Crystal  Space group  Functional  Result  measured
Ag$_4$In  Pnma  r²SCAN  G-modulus 23 GPa; Young's modulus E 63 GPa  -
AgGaSe$_4$Zn$_2$ (102) surface  I$\bar{4}$2m  r2SCAN+rVV10  surface energy γ 0.5 J/m^2  -
Ti6O11(OH)2  C2/m  r²SCAN  mass density 3.26 g/cm3; decomposition energy ΔE$_d$ (compound minus competing phases) 36 meV per atom; E$_{coh}$ 6.27 eV/atom  -
Ca$_2$Zn$_7$ (01$\bar{1}$2) surface  R$\bar{3}$m  r²SCAN  surface energy γ 0.9 J/m^2  -
C$_8$Hf$_{15}$N$_8$Pd  P1  r²SCAN  compression modulus 247 GPa  -
Er2Ti2O7  Fd-3m  r2SCAN+rVV10  mass density 7.19 g/cm3; decomposition energy ΔE$_d$ (compound minus competing phases) -17 meV per atom  density 7000 kg/m³
O$_6$TeTiTl$_2$  R3  HSE  theoretical energy gap 2.1 eV  -
AsGa$_3$Nb$_{12}$O$_{36}$  Cm  r2SCANh  ΔH$_f$ -2.6 eV/atom  -